Simulation summary

YPdIn in P-62m; DFT-r2SCAN; density: 7.890 g/cm³; mean distance to the nearest neighbour: 2.874 Å; lattice constant a: 7.697 Å; lattice constant c: 3.817 Å; mean distance from Pd to its 9 nearest neighbours: 2.945 Å [experimental value: a = 7.649, c = 3.819 Å (Fe2P type)]
BeHg2Zn2Te5 in R3m; DFT-r2SCAN; density: 6.519 g/cm³; mean distance to the nearest neighbour: 2.630 Å; lattice constant a: 4.383 Å; lattice constant c: 54.16 Å; mean distance from the Be site to its 4 nearest neighbours: 2.574 Å
LiCd2InSe2S2 in Fmm2; DFT-r2SCAN; density: 4.579 g/cm³; mean distance to the nearest neighbour: 2.511 Å; lattice constant a: 8.379 Å; lattice constant b: 8.402 Å; lattice constant c: 11.72 Å; mean distance from the Li site to its 4 nearest neighbours: 2.507 Å
B5N2P2As in R3m; DFT-r2SCAN; density: 3.723 g/cm³; mean distance to the nearest neighbour: 1.752 Å; lattice constant a: 3.032 Å; lattice constant c: 36.80 Å; mean distance from the B site to its first shell of neighbours: 1.846 Å
SrMg4S3O2 in Cm; DFT-r2SCAN; density: 3.184 g/cm³; mean distance to the nearest neighbour: 2.272 Å; lattice constant a: 12.18 Å; lattice constant b: 3.490 Å; lattice constant c: 8.575 Å; β of the conventional cell: 116.5 °
ZrRu6P4 in P-6m2; DFT-r2SCAN; density: 9.079 g/cm³; mean distance to the nearest neighbour: 2.371 Å; lattice constant a: 6.840 Å; lattice constant c: 3.708 Å; mean distance from the Zr site to its 12 nearest neighbours: 2.938 Å
CdSbBr in P21/m; rVV10; density: 5.491 g/cm³; mean distance to the nearest neighbour: 2.799 Å; lattice constant a: 4.821 Å; lattice constant b: 4.273 Å; lattice constant c: 9.410 Å; β of the conventional cell: 101.5 °
GaAlNAs in P-4m2; DFT-r2SCAN; density: 4.807 g/cm³; mean distance to the nearest neighbour: 2.106 Å; lattice constant a: 3.570 Å; lattice constant c: 10.06 Å; mean distance from the As site to its 4 nearest neighbours: 2.363 Å
YZrB4 in P6/mmm, superlattice with 1/1 periodicity; DFT-r2SCAN; density: 5.549 g/cm³; mean distance to the nearest neighbour: 2.116 Å; lattice constant a: 3.219 Å; lattice constant c: 7.449 Å; mean distance from Y to its 12 nearest neighbours: 2.710 Å; mean distance from Zr to its 12 nearest neighbours: 2.554 Å
LaAuPdGe2 in I-4m2; DFT-r2SCAN; density: 9.685 g/cm³; mean distance to the nearest neighbour: 2.701 Å; lattice constant a: 4.420 Å; lattice constant c: 10.31 Å; mean distance from the Pd site to its 4 nearest neighbours: 2.581 Å
Na2ScBO4 in I-4; DFT-r2SCAN; density: 2.937 g/cm³; mean distance to the nearest neighbour: 1.774 Å; lattice constant a: 5.011 Å; lattice constant c: 7.463 Å; mean distance from the Na site to its 4 nearest neighbours: 2.370 Å
BiTaO4 in I41/a; DFT-HSE06; density: 9.406 g/cm³; mean distance to the nearest neighbour: 1.964 Å; lattice constant a: 5.320 Å; lattice constant c: 11.33 Å; mean distance from the Ta site to its 4 nearest neighbours: 1.870 Å [experimental value: BiTaO4 (phase not stated): density = 9.149 g/cm³ (from XRD lattice parameters)]
Be2SnZn2Se5 in Imm2; DFT-HSE06; density: 4.921 g/cm³; mean distance to the nearest neighbour: 2.360 Å; lattice constant a: 3.865 Å; lattice constant b: 21.91 Å; lattice constant c: 5.279 Å; mean distance from the Se site to its first shell of neighbours: 2.425 Å
ordered BeSe0.75S0.25 in I4mm; HSE06+D3; density: 3.505 g/cm³; mean distance to the nearest neighbour: 2.163 Å; lattice constant a: 5.039 Å; lattice constant c: 11.38 Å; mean distance from Se to its 4 nearest neighbours: 2.240 Å; mean distance from S to its 4 nearest neighbours: 2.117 Å
CuPd2Al4 in Cmmm; DFT-r2SCAN; density: 6.059 g/cm³; mean distance to the nearest neighbour: 2.574 Å; lattice constant a: 6.180 Å; lattice constant b: 8.244 Å; lattice constant c: 4.135 Å; mean distance from the Cu site to its 12 nearest neighbours: 2.701 Å
CoSbTe in P213; DFT-HSE06; density: 8.505 g/cm³; mean distance to the nearest neighbour: 2.570 Å; lattice constant a: 6.221 Å; mean distance from Co to its 6 nearest neighbours: 2.571 Å [experimental value: CoSbTe (marcasite type, Pnnm): density = 8.11 g/cm³ (298 K, X-ray density)]
MgZnCd2Te4 in Amm2; DFT-r2SCAN; density: 5.168 g/cm³; mean distance to the nearest neighbour: 2.735 Å; lattice constant a: 4.537 Å; lattice constant b: 9.098 Å; lattice constant c: 12.84 Å; mean distance from Zn to its 4 nearest neighbours: 2.691 Å
HfNbC2 in Pmmn; DFT-r2SCAN; density: 10.37 g/cm³; mean distance to the nearest neighbour: 2.261 Å; lattice constant a: 3.217 Å; lattice constant b: 4.561 Å; lattice constant c: 6.447 Å; mean distance from the Nb site to its 6 nearest neighbours: 2.265 Å
ordered CdS0.8Se0.2 in R3m; DFT-r2SCAN; density: 4.904 g/cm³; mean distance to the nearest neighbour: 2.554 Å; lattice constant a: 4.191 Å; lattice constant c: 51.38 Å; mean distance from the Cd site to its 4 nearest neighbours: 2.568 Å
ordered K0.5Na1.5S in P-4m2; DFT-r2SCAN; density: 1.849 g/cm³; mean distance to the nearest neighbour: 2.904 Å; lattice constant a: 4.787 Å; lattice constant c: 6.749 Å; mean distance from the S site to its 8 nearest neighbours: 2.930 Å
Sr4Ga6O12Te in I-43m; DFT-HSE06; density: 4.058 g/cm³; mean distance to the nearest neighbour: 2.002 Å; lattice constant a: 9.622 Å; mean distance from the Ga site to its 4 nearest neighbours: 1.834 Å
WS3 in P4/nmm; DFT-r2SCAN; density: 3.845 g/cm³; mean distance to the nearest neighbour: 2.214 Å; lattice constant a: 6.332 Å; lattice constant c: 6.032 Å; mean distance from S to its nearest neighbour: 2.248 Å
Ge3S2BrCl in Cm; DFT-PBEsol; density: 3.933 g/cm³; mean distance to the nearest neighbour: 2.518 Å; lattice constant a: 12.56 Å; lattice constant b: 3.828 Å; lattice constant c: 7.068 Å; β of the conventional cell: 99.24 °
Mo3TaSe6Te2 in P2/m; r2SCAN+rVV10; density: 7.416 g/cm³; mean distance to the nearest neighbour: 2.584 Å; lattice constant a: 5.899 Å; lattice constant b: 3.410 Å; lattice constant c: 13.34 Å; β of the conventional cell: 90.21 °
Mg2AgSb in Fm-3m; DFT-r2SCAN; density: 5.437 g/cm³; mean distance to the nearest neighbour: 3.022 Å; lattice constant a: 6.979 Å; mean distance from the Mg site to its 8 nearest neighbours: 3.022 Å
Sc2YAlN4 in P3m1; DFT-HSE06; density: 3.932 g/cm³; mean distance to the nearest neighbour: 2.054 Å; lattice constant a: 3.630 Å; lattice constant c: 9.693 Å; mean distance from the Y site to its 4 nearest neighbours: 2.207 Å
TiVPd8 in P4/m; DFT-r2SCAN; density: 10.66 g/cm³; mean distance to the nearest neighbour: 2.737 Å; lattice constant a: 6.181 Å; lattice constant c: 3.873 Å; mean distance from Ti to its 12 nearest neighbours: 2.748 Å; mean distance from V to its 12 nearest neighbours: 2.753 Å
Hg2Zn5S5Te2 in R3m; DFT-r2SCAN; density: 5.686 g/cm³; mean distance to the nearest neighbour: 2.433 Å; lattice constant a: 4.063 Å; lattice constant c: 70.07 Å; mean distance from the Hg site to its 4 nearest neighbours: 2.546 Å
Ba2AsTaO6 in Fm-3m; DFT-r2SCAN; density: 7.294 g/cm³; mean distance to the nearest neighbour: 2.196 Å; lattice constant a: 8.294 Å; mean distance from the As site to its 6 nearest neighbours: 2.156 Å
Nb5VN3 in Cm; DFT-r2SCAN; density: 7.926 g/cm³; mean distance to the nearest neighbour: 2.099 Å; lattice constant a: 5.222 Å; lattice constant b: 9.099 Å; lattice constant c: 4.918 Å; β of the conventional cell: 91.49 °
Nb2AgC in R-3m; DFT-r2SCAN; density: 8.347 g/cm³; mean distance to the nearest neighbour: 2.373 Å; lattice constant a: 3.135 Å; lattice constant c: 21.43 Å; mean distance from the Ag site to its 12 nearest neighbours: 3.062 Å
Ta4RhCu in Cmmm; DFT-r2SCAN; density: 14.96 g/cm³; mean distance to the nearest neighbour: 2.747 Å; lattice constant a: 4.581 Å; lattice constant b: 9.291 Å; lattice constant c: 4.644 Å; mean distance from the Ta site to its 14 nearest neighbours: 2.965 Å